Calculated properties

crystal & symmetry & functional & heat of formation [eV atom⁻¹] \\
\hline
La2PdCu3Zn4 & P-4m2 & r2SCAN & -0.34 \\